DFT results

unmodified titanium (0001), ordered monolayer of the phosphonic acid C18H39O3P (R-PO(OH)2 → RPO3H* + ½ H2, R = octadecyl), areal density 3.85 nm⁻², 2-molecule supercell / rev-vdW-DF2 (remark: not checked against measurements; r2SCAN+rVV10's magnetism here may be an artefact; a packing that reacted further is lower, so the layer may not last; without spin, though the layer may be magnetic) / reaction energy per molecule (from the uncoated surface and the gas, negative if favourable) -5.02 eV / reaction energy per area (from the uncoated surface and the gas, negative if favourable) -19.3 eV/nm²
hydroxylated wurtzite ZnO(0001), with 5.6 bridging OH per nm², ordered monolayer of the aminosilane C22H49NSi (O-H* + R-SiMe2(NMe2) → O-SiMe2R* + HNMe2, R = octadecyl), areal density 2.77 nm⁻², 1-molecule supercell / optB88-vdW on rev-vdW-DF2 geometries (remark: not checked against measurements; the polar slab has an unscreened field) / reaction energy per molecule (from the uncoated surface and the gas, negative if favourable) -2.88 eV
α-quartz SiO2(0001) slab with a geminal hydroxyl coverage of 9.7 OH/nm², ordered monolayer of the aminosilane C11H19NSi (O-H* + R-SiMe2(NMe2) → O-SiMe2R* + HNMe2, R = benzyl), areal density 3.25 nm⁻², 2-molecule supercell / rev-vdW-DF2 (remark: not checked against measurements) / reaction energy per molecule (from the uncoated surface and the gas, negative if favourable) -0.41 eV / reaction energy per area (from the uncoated surface and the gas, negative if favourable) -1.3 eV/nm²
bare Rh(111), ordered monolayer of the amine C8H19N (R-NH2 → RNH2*, R = octyl), 4.02 molecules per nm², 1 per cell / optB88-vdW on rev-vdW-DF2 geometries (remark: not checked against measurements) / reaction energy per molecule (from the uncoated surface and the gas, negative if favourable) -1.98 eV
Al2O3(0001) (α phase, clean surface), ordered monolayer of the carboxylic acid C8H8O2 (R-COOH → RCOO* + H*, R = benzyl, H* on a surface anion), areal density 2.56 nm⁻², 1-molecule supercell / optB88-vdW on rev-vdW-DF2 geometries (remark: not checked against measurements) / reaction energy per molecule (from the uncoated surface and the gas, negative if favourable) -3.17 eV
uncovered (0001) surface of the hexagonal phase of La2O3, ordered monolayer of the thiol C10H5F17S (R-SH → RS* + H*, R = 1H,1H,2H,2H-perfluorodecyl, H* on a surface anion), areal density 2.49 nm⁻², 1-molecule supercell / BEEF-vdW on rev-vdW-DF2 geometries (remark: not checked against measurements; includes a rearrangement of the surface) / reaction energy per molecule (from the uncoated surface and the gas, negative if favourable) -1.72 eV
bare Cu(100), ordered monolayer of the alkyne C8H6 (R-C≡CH → RCC* + ½ H2, R = phenyl), 4.51 molecules per nm², 2 per cell / rev-vdW-DF2 (remark: not checked against measurements) / reaction energy per molecule (from the uncoated surface and the gas, negative if favourable) -1.41 eV / reaction energy per area (from the uncoated surface and the gas, negative if favourable) -6.4 eV/nm² / work function of the uncoated surface 4.81 eV
bare MgO(100), ordered monolayer of the alcohol C4H10O (R-OH → RO* + H*, R = butyl, H* on a surface anion), 3.79 molecules per nm², 1 per cell / rev-vdW-DF2 (remark: not checked against measurements; protons moved, so the layer isn't quite the equation's product) / reaction energy per molecule (from the uncoated surface and the gas, negative if favourable) -0.98 eV / reaction energy per area (from the uncoated surface and the gas, negative if favourable) -3.7 eV/nm²
bare tetragonal SrTiO3(001), TiO2-ended, ordered monolayer of the carboxylic acid C19H38O2 (R-COOH → RCOO* + H*, R = octadecyl, H* on a surface anion), areal density 4.95 nm⁻², 3-molecule supercell / rev-vdW-DF2 (remark: not checked against measurements) / reaction energy per molecule (from the uncoated surface and the gas, negative if favourable) -3.20 eV / reaction energy per area (from the uncoated surface and the gas, negative if favourable) -15.9 eV/nm²
clean RuO2(110) surface, ordered monolayer of the amine C18H39N (R-NH2 → RNH2*, R = octadecyl), areal density 3.4 nm⁻², 2-molecule supercell / BEEF-vdW on rev-vdW-DF2 geometries (remark: not checked against measurements; r2SCAN+rVV10's magnetism here may be an artefact; without spin, though the layer may be magnetic) / reaction energy per molecule (from the uncoated surface and the gas, negative if favourable) -2.50 eV
bare Pd(111), ordered monolayer of the amine C12H27N (R-NH2 → RNH2*, R = dodecyl), 3.81 molecules per nm², 1 per cell / optB88-vdW on rev-vdW-DF2 geometries (remark: not checked against measurements; r2SCAN+rVV10's magnetism here may be an artefact) / reaction energy per molecule (from the uncoated surface and the gas, negative if favourable) -2.34 eV
bare ZrN(100), ordered monolayer of the thiol C12H26S (R-SH → RS* + ½ H2, R = dodecyl), 3.82 molecules per nm², 2 per cell / r²SCAN+rVV10 on rev-vdW-DF2 geometries (remark: not checked against measurements) / reaction energy per molecule (from the uncoated surface and the gas, negative if favourable) -3.10 eV / work function of the uncoated surface 2.29 eV